{"compound": "a-HfO2 slab with 6.7 surface OH per nm²", "system": "HfCl4 adsorbed on a full inhibitor layer of phenylphosphonic acid (bound by PhPO3H2 + OH* → PC6H5O3* + H* + H2O; 3.3 per nm²), 1.19 nm² periodic slab, gas held at 10 Pa", "method": "transition-state theory on ωB97M-V//r²SCAN+rVV10", "remark": "not checked against measurements; it binds more strongly between the inhibitors; one patch of a glass that a learned potential made; rates may be too high at low temperature; with estimated vibrations", "log10 θeq of the intact molecule at 250 °C, neglecting reactions": -1.2}
{"compound": "amorphous SiO2 with 4.1 OH per nm²", "system": "dicarbonyl(methylcyclopentadienyl)(nitrosyl)molybdenum adsorbed on a full inhibitor layer of (dimethylamino)trimethylsilane (bound by SiMe3(NMe2) + H* → SiC3H9* + C2H7N; 2.8 per nm²), 1.45 nm² cell, gas at 10 Pa", "method": "transition-state theory on r²SCAN+rVV10", "remark": "not checked against measurements; one patch of a glass that a learned potential made; the slab has a lower form; with estimated vibrations", "log10 θeq of the intact molecule at 250 °C, neglecting reactions": -9.4}
{"compound": "W(110) (clean surface)", "system": "dicarbonyl(methylcyclopentadienyl)(nitrosyl)molybdenum adsorbed on a full inhibitor layer of aniline (bound by aniline → C6H6N* + ½ H2; 2.7 per nm²), less one molecule per cell,, 1.48 nm² periodic slab, gas held at 10 Pa", "method": "transition-state theory on optB88-vdW//r²SCAN+rVV10", "remark": "not checked against measurements; with estimated vibrations", "log10 θeq of the intact molecule at 250 °C, neglecting reactions": -6.5}
{"compound": "clean (100)-oriented TiN surface", "system": "bis(ethylcyclopentadienyl)ruthenium adsorbed on a full inhibitor layer of 1-octanethiol (bound by OctSH → C8H17S* + ½ H2; 5.6 per nm²), less one molecule per cell,, 1.78 nm² periodic slab, gas held at 10 Pa", "method": "transition-state theory on r²SCAN+rVV10", "remark": "not checked against measurements; the reference layer relaxed to a lower form; with estimated vibrations", "log10 θeq of the intact molecule at 250 °C, neglecting reactions": -9.7}
{"compound": "Ru(0001) (clean surface)", "system": "H2O adsorbed on a full inhibitor layer of trimethylamine (bound by NMe3 → C3H8N* + ½ H2; 3.2 per nm²), 1.57 nm² periodic slab, gas held at 10 Pa", "method": "transition-state theory on optB88-vdW//r²SCAN+rVV10", "remark": "r2SCAN+rVV10 missed its lab check on layers' densities and losses; includes a rearrangement of the surface", "log10 θeq of the intact molecule at 250 °C, neglecting reactions": -5.8}
{"compound": "Cu(111) (clean surface)", "system": "tris(dimethylamino)silane adsorbed on a full inhibitor layer of aniline (bound by aniline → C6H6N* + ½ H2; 5.4 per nm²), less one molecule per cell,, 1.48 nm² periodic slab, gas held at 10 Pa", "method": "transition-state theory on r²SCAN+rVV10", "remark": "not checked against measurements; with estimated vibrations", "log10 θeq of the intact molecule at 250 °C, neglecting reactions": -9.8}